Computed values

La2NbAsO8 [I-4m2] by HISS -> volume 15.6 Å³/atom